Computed values

- process H2O + SiCl(OH)2(NHSiH3) → SiH3(NH2) + SiCl(OH)3 in the aqueous phase, undissociated solutes at 1 mol L⁻¹ in pure water, no explicit solvent molecules: DLPNO-CCSD(T)/CBS//B3LYP-D4 plus ωB97M-V/SMD solvation (remark: checked against only a few measurements) change in Gibbs energy on reaction at 25 °C -32.8 kJ mol⁻¹
- process H2O + GeHF2(SiH3) → H2 + GeF2(OH)(SiH3) in the aqueous phase, undissociated solutes at 1 mol L⁻¹ in pure water, no explicit solvent molecules: ωB97M-V/SMD//B3LYP-D4 (remark: checked against only a few measurements) change in Gibbs energy on reaction at 25 °C -24.3 kJ mol⁻¹, electronic energy change of the reaction -10.5 kJ mol⁻¹